When a (001) superlattice composed of the perovskites CaTiO3 and CaHfO3 (1 + 1 cation monolayers per repeat, unstressed cell, P21, pseudocubic axes (a ≤ b), single domain, 0 K, clamped (fixed strain)) is calculated with r2SCAN+rVV10 with PBEsol's Born charges and ε∞ (remark: this method missed its lab check; the cell is polar, so this may be a frozen ferroelectric's response; r2SCAN+rVV10 overestimates undoped CaTiO3's permittivity), the permittivity between fields of ±1 MV/cm (normal to the layers) is 39.2, the polarization induced by 1 MV/cm (normal to the layers) is 3.38 μC/cm² and the energy density stored at 1 MV/cm (normal to the layers) is 1.68 J/cm³.
We ran PBEsol on an anatase-type TiO2–ZrO2 superlattice with (001) stacking (5 and 1 cation planes in turn, stress-free, space group C2, the ideal anatase cell's axes a ≤ b, single domain at 0 K and fixed strain) (remark: the same calculation in r2SCAN+rVV10 missed its lab check; functionals disagree on whether it's polar; the cell is polar, so this may be a frozen ferroelectric's response) and found that its permittivity between fields of ±1 MV/cm (normal to the layers) is 26.3, its polarization induced by 1 MV/cm (normal to the layers) is 2.24 μC/cm² and its energy density stored at 1 MV/cm (normal to the layers) is 1.12 J/cm³.